Relaxed structures from a DFT study of Ag on Zn's site next to a vacancy of O in ZnO (P63mc)

They can include metastable forms and reference structures, such as a clean host or a free molecule. Learned potentials proposed many of the starting structures, and made any amorphous part.

A periodic cell (AgO69Zn69, charge -1), relaxed in HSE06:
139
Lattice="0 11.2078 -5.2115 8.0885 -8.4059 -5.2115 -8.0885 -8.4059 -5.2115" pbc="T T T"
O -0.006 -3.739 -13.653
Zn -0.003 -7.63 -13.075
Zn -1.61 -4.696 -13.031
Zn 1.606 -4.686 -13.029
Zn -3.237 -1.876 -13.043
Zn -0.006 -1.867 -13.036
Zn 3.235 -1.872 -13.033
O -1.632 -10.266 -11.07
O -3.25 -7.464 -11.052
O -0.015 -7.464 -11.067
O -1.624 -4.666 -11.052
O -3.239 -1.871 -11.071
O -0.004 -1.865 -11.051
O -4.858 0.939 -11.065
O 1.616 0.934 -11.073
O -0.009 -13.09 -11.046
O 3.243 -7.456 -11.044
O 1.617 -4.665 -11.047
O 3.247 -1.865 -11.047
O -1.627 0.929 -11.047
O 4.855 0.93 -11.049
O 1.609 -10.27 -10.925
Zn -0.002 -14.949 -10.423
Zn -1.615 -12.128 -10.444
Zn 1.615 -12.13 -10.448
Zn -0.006 -9.338 -10.423
Zn -1.622 -6.538 -10.434
Zn 1.606 -6.548 -10.445
Zn -3.247 -3.731 -10.425
Zn -0.005 -3.734 -10.429
Zn 3.238 -3.736 -10.426
Zn -4.867 -0.939 -10.411
Zn -1.633 -0.941 -10.417
Zn 1.62 -0.93 -10.438
Zn 4.87 -0.937 -10.42
Zn -6.477 1.85 -10.412
Zn 6.479 1.849 -10.417
Zn -3.247 1.861 -10.415
Zn -0.002 1.861 -10.439
Zn 3.232 1.864 -10.441
O -1.622 -12.141 -8.457
O -3.242 -9.34 -8.453
O 1.613 -6.539 -8.455
O -6.483 -3.812 -8.478
O -4.789 -0.883 -8.479
O 1.635 -0.935 -8.453
O 0.001 1.863 -8.455
O 3.242 1.86 -8.457
O 1.619 4.668 -8.458
O 4.862 4.655 -8.453
O 1.617 -12.158 -8.437
O -0.02 -9.333 -8.426
O 3.25 -9.333 -8.44
O -4.852 -6.54 -8.437
O -1.622 -6.536 -8.45
O 4.858 -6.526 -8.441
O -3.234 -3.738 -8.448
O 0 -3.736 -8.448
O 3.235 -3.734 -8.446
O 6.466 -3.703 -8.436
O -1.61 -0.94 -8.442
O 4.893 -0.945 -8.438
O 6.498 1.837 -8.436
O -6.502 1.859 -8.435
O -3.232 1.887 -8.438
O -4.86 4.661 -8.439
O -1.615 4.681 -8.445
Ag -6.999 -1.562 -8.001
Zn 1.618 -10.274 -7.863
Zn 6.608 -1.785 -7.865
Zn -4.858 -10.276 -7.824
Zn -1.63 -10.278 -7.817
Zn 4.854 -10.277 -7.822
Zn -3.24 -7.471 -7.819
Zn -0.005 -7.468 -7.821
Zn 3.237 -7.468 -7.832
Zn -1.625 -4.666 -7.826
Zn 1.618 -4.672 -7.832
Zn 4.866 -4.651 -7.821
Zn -4.878 -4.637 -7.818
Zn -3.274 -1.863 -7.82
Zn 0.008 -1.864 -7.828
Zn 3.262 -1.865 -7.825
Zn -4.864 0.925 -7.821
Zn -1.626 0.929 -7.824
Zn 1.62 0.934 -7.822
Zn 4.861 0.928 -7.819
Zn -3.231 3.745 -7.812
Zn 0.001 3.733 -7.827
Zn 3.236 3.732 -7.828
Zn -1.6 6.548 -7.805
Zn 1.611 6.54 -7.821
O 1.618 -4.671 -5.852
O -0.006 3.736 -5.856
O 3.233 3.739 -5.857
O 1.6 6.548 -5.862
O -6.476 -7.486 -5.834
O -3.235 -7.477 -5.837
O -0.004 -7.47 -5.839
O 3.235 -7.471 -5.847
O 6.47 -7.49 -5.834
O -4.849 -4.682 -5.83
O -1.619 -4.671 -5.845
O 4.852 -4.674 -5.84
O -3.225 -1.871 -5.833
O 0.005 -1.864 -5.848
O 3.229 -1.865 -5.844
O -1.615 0.936 -5.841
O 1.615 0.939 -5.842
O -3.224 3.75 -5.832
O -1.587 6.557 -5.829
O -0.001 9.306 -5.829
Zn -4.859 -6.545 -5.212
Zn -1.623 -6.536 -5.212
Zn 1.617 -6.537 -5.222
Zn 4.856 -6.543 -5.22
Zn -3.24 -3.736 -5.212
Zn -0.001 -3.733 -5.23
Zn 3.235 -3.735 -5.223
Zn -4.864 -0.939 -5.24
Zn -1.616 -0.934 -5.215
Zn 1.616 -0.928 -5.212
Zn 4.852 -0.931 -5.225
Zn -3.23 1.876 -5.214
Zn -0.001 1.879 -5.207
Zn 3.227 1.884 -5.201
Zn -1.601 4.686 -5.201
Zn 1.614 4.686 -5.199
Zn 0.01 7.467 -5.056
O 0.003 -3.734 -3.258
O -3.229 -3.743 -3.228
O 3.234 -3.739 -3.246
O -1.611 -0.942 -3.232
O 1.611 -0.933 -3.234
O -0.014 1.859 -3.23
Zn 0.003 -1.882 -2.594
Zn -1.622 0.926 -2.605
Zn 1.614 0.942 -2.606
Zn 0.004 3.752 -2.61

A periodic cell (AgO69Zn69, charge +2, net moment 1 μB), relaxed in HSE06:
139
Lattice="0 11.2078 -5.2115 8.0885 -8.4059 -5.2115 -8.0885 -8.4059 -5.2115" pbc="T T T"
O 0.015 -3.724 -13.663
O 0.001 -9.365 -13.639
Zn -1.595 -4.677 -13.054
Zn -3.214 -1.884 -13.062
Zn -0.02 -7.497 -13.036
Zn 1.632 -4.63 -13.024
Zn 0.012 -1.857 -13.019
Zn 3.24 -1.846 -12.995
O 0.009 -13.026 -11.057
O 0.016 -7.475 -11.072
O 3.226 -7.471 -11.096
O -3.22 -7.447 -11.061
O -1.584 -4.673 -11.076
O 1.628 -4.674 -11.058
O -3.221 -1.864 -11.073
O -1.619 0.928 -11.063
O 1.625 0.911 -11.054
O -1.607 -10.266 -11.04
O 1.626 -10.263 -11.037
O 0.002 -1.86 -11.043
O 3.224 -1.883 -11.025
O 4.818 0.902 -11.044
Ag -6.776 2.051 -10.581
Zn -3.188 -3.782 -10.451
Zn -0.005 -14.865 -10.417
Zn -1.614 -12.13 -10.422
Zn 1.638 -12.13 -10.412
Zn 0.014 -9.333 -10.417
Zn -1.588 -6.532 -10.438
Zn 1.623 -6.538 -10.427
Zn 0.02 -3.731 -10.43
Zn 3.229 -3.737 -10.385
Zn 4.839 -0.959 -10.396
Zn -1.602 -0.94 -10.41
Zn 1.623 -0.945 -10.392
Zn 6.407 1.837 -10.425
Zn 0.055 1.859 -10.435
Zn 3.225 1.859 -10.419
Zn -4.865 -1.369 -10.299
Zn -2.872 2.104 -10.29
O -4.823 -6.507 -8.478
O -1.6 -6.525 -8.46
O 1.628 -6.542 -8.454
O -6.46 -3.726 -8.468
O -3.227 -3.706 -8.48
O 0.008 -3.727 -8.453
O -4.858 -0.932 -8.457
O -6.483 1.882 -8.481
O -0.017 1.856 -8.461
O 6.477 1.859 -8.458
O 1.615 4.65 -8.457
O -1.63 4.65 -8.466
O 4.869 4.662 -8.455
O -1.614 -12.137 -8.441
O 1.627 -12.144 -8.44
O -3.228 -9.32 -8.437
O 0.002 -9.336 -8.44
O 3.234 -9.337 -8.445
O 4.858 -6.552 -8.435
O 3.24 -3.728 -8.4
O 6.473 -3.744 -8.436
O -1.62 -0.927 -8.444
O 1.624 -0.935 -8.405
O 4.843 -0.944 -8.408
O -3.24 1.872 -8.448
O 3.23 1.866 -8.441
O -4.831 4.686 -8.425
Zn -1.602 -10.276 -7.839
Zn 1.624 -10.277 -7.823
Zn 4.837 -10.278 -7.808
Zn 0.01 -7.467 -7.828
Zn 3.237 -7.477 -7.809
Zn -3.22 -7.433 -7.848
Zn -1.615 -4.654 -7.844
Zn 1.612 -4.68 -7.832
Zn 4.861 -4.686 -7.819
Zn -4.834 -4.642 -7.828
Zn -6.489 -1.886 -7.774
Zn -3.211 -1.867 -7.789
Zn -0.002 -1.871 -7.817
Zn 3.231 -1.868 -7.762
Zn 6.461 -1.885 -7.806
Zn -4.861 0.938 -7.844
Zn -1.604 0.917 -7.782
Zn 1.613 0.944 -7.818
Zn 4.851 0.938 -7.831
Zn -0.008 3.725 -7.838
Zn 3.245 3.736 -7.842
Zn -3.238 3.761 -7.762
Zn -1.633 6.517 -7.81
Zn 1.597 6.507 -7.85
O -3.208 -7.427 -5.863
O -6.367 -7.217 -5.871
O -4.815 -4.595 -5.859
O -1.618 -4.636 -5.867
O -0.026 3.718 -5.861
O 3.248 3.758 -5.859
O 1.598 6.495 -5.864
O -0.159 9.127 -5.869
O -0.002 -7.484 -5.845
O 3.252 -7.482 -5.833
O 6.526 -7.499 -5.831
O 1.611 -4.691 -5.848
O 4.877 -4.691 -5.834
O -0.01 -1.86 -5.828
O -3.235 -1.836 -5.836
O -1.627 0.934 -5.827
O 1.616 0.957 -5.829
O -3.262 3.708 -5.811
O -1.668 6.47 -5.839
O 3.227 -1.864 -5.72
Zn 3.242 -3.807 -5.269
Zn 4.901 -0.891 -5.258
Zn 1.629 -6.56 -5.224
Zn 4.883 -6.567 -5.224
Zn -1.56 -6.465 -5.224
Zn -4.75 -6.414 -5.164
Zn -3.211 -3.69 -5.196
Zn 0.008 -3.736 -5.237
Zn -4.855 -0.918 -5.203
Zn -1.627 -0.925 -5.194
Zn 1.563 -0.892 -5.239
Zn -3.256 1.845 -5.196
Zn -0.019 1.868 -5.206
Zn 3.251 1.888 -5.244
Zn -1.643 4.623 -5.194
Zn 1.588 4.587 -5.227
Zn -0.05 7.325 -5.169
O -0.008 -3.775 -3.259
O 3.23 -3.758 -3.233
O -3.23 -3.736 -3.227
O -1.626 -0.937 -3.22
O 1.582 -0.911 -3.163
O 0.001 1.881 -3.231
Zn 3.227 -1.868 -3.118
Zn -0.055 -1.931 -2.642
Zn -1.608 0.932 -2.602
Zn 1.647 1.018 -2.644
Zn 0.008 3.751 -2.605

A periodic cell (AgO69Zn69, charge +1), relaxed in HSE06:
139
Lattice="0 11.2078 -5.2115 8.0885 -8.4059 -5.2115 -8.0885 -8.4059 -5.2115" pbc="T T T"
O 0.013 -3.733 -13.659
O -0.003 -9.35 -13.649
Zn -1.602 -4.676 -13.06
Zn -3.232 -1.876 -13.059
Zn 0.008 -7.475 -13.024
Zn 1.626 -4.667 -13.018
Zn 0.004 -1.873 -13.034
Zn 3.235 -1.858 -13.01
O -3.235 -7.449 -11.07
O -1.607 -4.665 -11.073
O -3.249 -1.847 -11.068
O -1.648 0.937 -11.059
O -0.001 -13.068 -11.045
O -1.612 -10.278 -11.041
O 1.618 -10.275 -11.029
O -0.008 -7.483 -11.032
O 3.256 -7.492 -11.006
O 1.625 -4.655 -11.025
O -0.011 -1.854 -11.049
O 3.232 -1.87 -11.033
O 1.62 0.922 -11.046
O 4.851 0.928 -11.032
Zn 1.62 -6.539 -10.45
Zn -3.214 -3.769 -10.452
Ag -6.225 1.732 -10.495
Zn 0.029 -14.958 -10.43
Zn 1.619 -12.151 -10.416
Zn -1.611 -12.149 -10.422
Zn 0.005 -9.339 -10.408
Zn -1.607 -6.529 -10.438
Zn 0.006 -3.73 -10.436
Zn 3.231 -3.729 -10.389
Zn -1.617 -0.936 -10.42
Zn 1.62 -0.943 -10.412
Zn 4.85 -0.936 -10.408
Zn 0.034 1.868 -10.448
Zn 3.243 1.868 -10.434
Zn 6.506 1.85 -10.436
Zn -4.889 -1.301 -10.293
Zn -2.944 2.085 -10.29
O -4.847 -6.514 -8.493
O -1.624 -6.529 -8.456
O 1.615 -6.542 -8.456
O -6.475 -3.723 -8.461
O -3.245 -3.718 -8.479
O -0.009 -3.732 -8.457
O -1.631 -0.929 -8.453
O -0.021 1.867 -8.474
O 3.233 1.876 -8.453
O 6.484 1.863 -8.453
O -1.641 4.663 -8.465
O 1.603 4.665 -8.462
O -1.624 -12.138 -8.437
O 1.618 -12.145 -8.439
O -3.241 -9.324 -8.445
O -0.007 -9.343 -8.427
O 3.233 -9.346 -8.418
O 4.855 -6.538 -8.419
O 3.236 -3.725 -8.405
O 6.472 -3.738 -8.433
O -4.853 -0.941 -8.433
O 1.618 -0.933 -8.426
O 4.845 -0.937 -8.418
O -3.233 1.871 -8.43
O -4.847 4.684 -8.439
O 4.855 4.67 -8.448
O -6.438 1.854 -8.264
Zn -1.619 -10.277 -7.838
Zn 1.617 -10.282 -7.816
Zn 4.856 -10.273 -7.793
Zn -0.003 -7.463 -7.838
Zn 3.229 -7.471 -7.82
Zn -3.25 -7.436 -7.85
Zn -4.857 -4.659 -7.826
Zn -1.629 -4.659 -7.844
Zn 1.605 -4.678 -7.845
Zn 4.859 -4.674 -7.81
Zn -6.504 -1.876 -7.774
Zn -3.215 -1.881 -7.786
Zn -0.008 -1.871 -7.84
Zn 3.232 -1.861 -7.785
Zn 6.469 -1.873 -7.814
Zn -4.839 0.923 -7.759
Zn -1.6 0.918 -7.791
Zn 4.86 0.949 -7.847
Zn 1.613 0.951 -7.85
Zn -0.019 3.736 -7.843
Zn 3.23 3.743 -7.844
Zn -3.254 3.768 -7.77
Zn -1.627 6.536 -7.811
Zn 1.581 6.527 -7.849
O -3.239 -7.437 -5.864
O -6.427 -7.331 -5.919
O 1.599 -4.681 -5.858
O -4.836 -4.627 -5.855
O -1.631 -4.643 -5.868
O -0.025 -1.861 -5.862
O 1.607 0.967 -5.87
O -0.029 3.731 -5.868
O 3.226 3.766 -5.861
O 1.588 6.519 -5.863
O -0.089 9.231 -5.917
O -0.023 -7.475 -5.85
O 3.231 -7.47 -5.838
O 6.489 -7.481 -5.832
O 4.86 -4.681 -5.827
O -3.241 -1.859 -5.834
O 3.227 -1.862 -5.76
O -1.625 0.936 -5.838
O -3.252 3.723 -5.813
O -1.648 6.501 -5.838
Zn 3.226 -3.79 -5.272
Zn 1.558 -0.888 -5.286
Zn 4.892 -0.896 -5.269
Zn 3.234 1.889 -5.251
Zn 4.867 -6.561 -5.222
Zn -4.86 -6.482 -5.198
Zn -1.598 -6.475 -5.225
Zn 1.609 -6.549 -5.231
Zn -3.235 -3.717 -5.194
Zn -0.008 -3.727 -5.243
Zn -4.855 -0.946 -5.175
Zn -1.634 -0.927 -5.206
Zn -3.234 1.862 -5.176
Zn -0.017 1.876 -5.22
Zn 1.574 4.618 -5.221
Zn -1.635 4.654 -5.194
Zn -0.047 7.449 -5.199
O -0.014 -3.754 -3.273
O 1.574 -0.906 -3.27
O -0.017 1.885 -3.257
O -3.236 -3.732 -3.223
O 3.219 -3.744 -3.236
O -1.636 -0.923 -3.244
Zn 3.201 -1.852 -3.094
Zn -0.038 -1.887 -2.632
Zn -1.61 0.934 -2.595
Zn 1.614 0.981 -2.634
Zn 0 3.736 -2.592

A periodic cell (AgO69Zn69, net moment 1 μB), relaxed in HSE06:
139
Lattice="0 11.2078 -5.2115 8.0885 -8.4059 -5.2115 -8.0885 -8.4059 -5.2115" pbc="T T T"
O 0.005 -3.734 -13.655
O -0.004 -9.351 -13.647
Zn 0.023 -7.463 -13.056
Zn 1.626 -4.69 -13.057
Zn -1.611 -4.67 -13.044
Zn -3.238 -1.864 -13.038
Zn 0.003 -1.874 -13.037
Zn 3.238 -1.86 -13.024
O -3.238 -7.47 -11.056
O -1.626 -4.655 -11.058
O 1.619 -4.658 -11.051
O -0.013 -1.855 -11.052
O -3.267 -1.831 -11.051
O -1.662 0.946 -11.05
O -0.001 -13.085 -11.04
O -1.623 -10.277 -11.036
O 1.617 -10.276 -11.041
O -0.008 -7.474 -11.05
O 3.252 -7.484 -11.019
O 3.236 -1.861 -11.044
O 1.606 0.938 -11.048
O 4.86 0.941 -11.038
Ag -5.947 1.567 -10.616
Zn 1.617 -6.534 -10.453
Zn 0.039 -14.988 -10.429
Zn -1.611 -12.152 -10.421
Zn 1.617 -12.152 -10.423
Zn -0.001 -9.334 -10.425
Zn -1.616 -6.53 -10.441
Zn -3.24 -3.728 -10.435
Zn 0.003 -3.733 -10.439
Zn 3.234 -3.733 -10.424
Zn -4.884 -0.976 -10.39
Zn -1.625 -0.928 -10.424
Zn 1.616 -0.934 -10.428
Zn 4.86 -0.928 -10.423
Zn -3.213 1.918 -10.392
Zn -0.007 1.874 -10.436
Zn 3.241 1.869 -10.432
Zn 6.528 1.858 -10.429
O -4.85 -6.526 -8.471
O -1.624 -6.537 -8.455
O 1.617 -6.538 -8.458
O -3.238 -3.729 -8.459
O -0.003 -3.736 -8.455
O -1.62 -0.931 -8.451
O -0.006 1.872 -8.459
O -1.622 4.67 -8.452
O 1.614 4.675 -8.453
O -1.622 -12.138 -8.436
O 1.618 -12.139 -8.441
O -3.258 -9.341 -8.429
O -0.01 -9.34 -8.439
O 3.235 -9.344 -8.429
O 4.856 -6.535 -8.43
O -6.473 -3.733 -8.444
O 3.237 -3.733 -8.439
O 6.471 -3.739 -8.433
O -4.849 -0.939 -8.443
O 1.617 -0.932 -8.446
O 4.853 -0.935 -8.438
O -6.441 1.854 -8.352
O -3.229 1.868 -8.446
O 3.236 1.873 -8.45
O 6.475 1.869 -8.444
O -4.843 4.683 -8.44
O 4.851 4.68 -8.442
Zn -4.888 -10.253 -7.911
Zn -1.623 -10.273 -7.826
Zn 1.614 -10.274 -7.818
Zn 4.862 -10.267 -7.801
Zn -3.246 -7.453 -7.83
Zn -0.001 -7.464 -7.834
Zn 3.232 -7.469 -7.823
Zn -4.854 -4.668 -7.817
Zn -1.622 -4.667 -7.834
Zn 1.616 -4.672 -7.833
Zn 4.852 -4.669 -7.808
Zn -6.482 -1.87 -7.803
Zn -3.226 -1.873 -7.809
Zn -0.001 -1.871 -7.833
Zn 3.236 -1.866 -7.819
Zn 6.469 -1.87 -7.809
Zn -4.849 0.932 -7.784
Zn -1.608 0.931 -7.814
Zn 1.617 0.941 -7.837
Zn 4.86 0.939 -7.831
Zn -3.24 3.748 -7.806
Zn -0.004 3.74 -7.825
Zn 3.233 3.74 -7.83
Zn -1.617 6.54 -7.812
Zn 1.597 6.539 -7.825
O -6.434 -7.413 -5.881
O -1.621 -4.666 -5.854
O -0.007 -1.866 -5.855
O 1.615 0.945 -5.858
O -0.033 9.28 -5.88
O -3.234 -7.469 -5.849
O -0.007 -7.469 -5.85
O 3.233 -7.469 -5.84
O 6.477 -7.473 -5.834
O 1.617 -4.669 -5.848
O 4.848 -4.669 -5.825
O -4.839 -4.649 -5.842
O -3.234 -1.864 -5.84
O 3.232 -1.865 -5.829
O -1.616 0.938 -5.845
O -3.237 3.729 -5.833
O -0.003 3.74 -5.848
O 3.231 3.75 -5.85
O -1.628 6.516 -5.837
O 1.617 6.537 -5.844
Zn -4.864 -6.522 -5.209
Zn -1.613 -6.522 -5.217
Zn 1.616 -6.538 -5.223
Zn 4.862 -6.548 -5.216
Zn -3.229 -3.728 -5.203
Zn -0.004 -3.733 -5.229
Zn 3.23 -3.74 -5.223
Zn -4.852 -0.944 -5.194
Zn -1.619 -0.928 -5.214
Zn 1.602 -0.92 -5.248
Zn 4.854 -0.926 -5.224
Zn -3.229 1.867 -5.194
Zn -0.001 1.873 -5.217
Zn 3.234 1.877 -5.231
Zn -1.622 4.662 -5.199
Zn 1.608 4.66 -5.208
Zn -0.018 7.476 -5.205
O -0.005 -3.742 -3.257
O 1.6 -0.922 -3.262
O -3.231 -3.728 -3.227
O 3.225 -3.715 -3.217
O -1.624 -0.925 -3.245
O -0.007 1.875 -3.248
Zn -0.016 -1.872 -2.601
Zn -1.611 0.934 -2.597
Zn 1.615 0.953 -2.603
Zn 0.001 3.73 -2.592

A periodic cell (AgO69Zn69, charge -1), relaxed in HSE06:
139
Lattice="0 11.2078 -5.2115 8.0885 -8.4059 -5.2115 -8.0885 -8.4059 -5.2115" pbc="T T T"
O -0.003 -9.354 -13.648
O -0.006 -3.73 -13.65
Zn 0.012 -7.467 -13.056
Zn 1.621 -4.685 -13.06
Zn -1.618 -4.668 -13.032
Zn -3.246 -1.855 -13.025
Zn 0 -1.868 -13.037
Zn 3.245 -1.864 -13.036
O 1.62 -10.28 -11.052
O -3.241 -7.481 -11.055
O -0.012 -1.858 -11.053
O 3.241 -1.859 -11.053
O 1.601 0.941 -11.053
O -0.008 -13.076 -11.042
O -1.628 -10.277 -11.045
O -0.016 -7.479 -11.045
O 3.254 -7.486 -11.032
O -1.633 -4.661 -11.047
O 1.617 -4.654 -11.049
O -3.267 -1.841 -11.044
O -1.657 0.948 -11.047
O 4.846 0.944 -11.047
Ag -5.943 1.561 -10.609
Zn 1.618 -6.538 -10.47
Zn -4.852 -0.777 -10.469
Zn -3.374 1.787 -10.473
Zn 0.024 -14.979 -10.426
Zn 1.621 -12.156 -10.433
Zn -1.62 -12.147 -10.421
Zn -0.003 -9.344 -10.433
Zn -1.626 -6.538 -10.432
Zn -3.252 -3.713 -10.425
Zn -0.003 -3.734 -10.436
Zn 3.242 -3.736 -10.444
Zn -1.633 -0.924 -10.43
Zn 1.616 -0.932 -10.438
Zn 4.872 -0.926 -10.437
Zn -0.029 1.874 -10.434
Zn 3.23 1.871 -10.433
Zn 6.51 1.866 -10.426
O -4.846 -6.539 -8.458
O 1.618 -6.541 -8.468
O -0.001 -3.742 -8.451
O 3.242 -3.74 -8.459
O -4.841 -0.944 -8.461
O -1.61 -0.937 -8.451
O 1.619 -0.935 -8.459
O 4.858 -0.936 -8.454
O -3.223 1.861 -8.466
O 0.006 1.875 -8.454
O 3.234 1.871 -8.451
O -1.622 -12.139 -8.439
O 1.621 -12.141 -8.446
O -3.264 -9.357 -8.436
O -0.009 -9.346 -8.446
O 3.239 -9.347 -8.441
O -1.627 -6.547 -8.448
O 4.859 -6.54 -8.442
O -6.468 -3.744 -8.437
O -3.234 -3.741 -8.447
O 6.474 -3.746 -8.441
O 6.462 1.872 -8.439
O -4.842 4.68 -8.44
O -1.61 4.67 -8.447
O 1.623 4.682 -8.449
O 4.849 4.681 -8.442
O -6.461 1.86 -8.324
Zn -1.634 -10.27 -7.816
Zn 1.615 -10.273 -7.823
Zn 4.872 -10.266 -7.811
Zn -3.246 -7.485 -7.809
Zn 0.002 -7.471 -7.836
Zn 3.235 -7.472 -7.832
Zn -4.851 -4.682 -7.81
Zn -1.619 -4.679 -7.824
Zn 1.623 -4.676 -7.837
Zn 4.853 -4.673 -7.814
Zn -6.46 -1.864 -7.831
Zn -3.235 -1.87 -7.83
Zn 0.004 -1.873 -7.829
Zn 3.24 -1.871 -7.84
Zn 6.472 -1.874 -7.817
Zn -4.846 0.929 -7.818
Zn -1.616 0.937 -7.836
Zn 1.618 0.933 -7.83
Zn 4.854 0.931 -7.825
Zn -3.232 3.723 -7.839
Zn 0.008 3.742 -7.819
Zn 3.235 3.739 -7.821
Zn -1.603 6.54 -7.814
Zn 1.624 6.554 -7.806
Zn -4.861 -10.27 -7.664
O 0.006 -7.468 -5.852
O -6.459 -7.396 -5.87
O 1.626 -4.667 -5.854
O 0.006 -1.873 -5.854
O 3.237 -1.87 -5.867
O -1.607 0.935 -5.853
O 1.621 0.929 -5.855
O -0.064 9.29 -5.872
O -3.226 -7.502 -5.833
O 3.232 -7.468 -5.848
O 6.462 -7.466 -5.837
O -4.834 -4.662 -5.833
O -1.612 -4.681 -5.844
O 4.844 -4.666 -5.834
O -3.225 -1.87 -5.846
O -3.228 3.728 -5.849
O 0.015 3.738 -5.841
O 3.236 3.733 -5.844
O -1.613 6.518 -5.837
O 1.649 6.543 -5.83
Zn -4.854 -6.557 -5.216
Zn -1.624 -6.556 -5.216
Zn 1.618 -6.531 -5.218
Zn 4.852 -6.538 -5.213
Zn -3.221 -3.736 -5.21
Zn 0.005 -3.74 -5.221
Zn 3.231 -3.72 -5.202
Zn -4.847 -0.947 -5.212
Zn -1.607 -0.932 -5.223
Zn 1.627 -0.94 -5.217
Zn 4.838 -0.941 -5.202
Zn -3.224 1.863 -5.213
Zn 0.01 1.867 -5.219
Zn 3.235 1.865 -5.216
Zn -1.612 4.659 -5.211
Zn 1.63 4.684 -5.205
Zn 0.016 7.482 -5.213
O 0.008 -3.742 -3.25
O -1.611 -0.929 -3.251
O 1.637 -0.945 -3.258
O -3.222 -3.73 -3.229
O 3.236 -3.703 -3.226
O 0.002 1.864 -3.247
Zn 0.018 -1.865 -2.594
Zn -1.606 0.93 -2.602
Zn 1.623 0.916 -2.592
Zn 0.005 3.721 -2.596
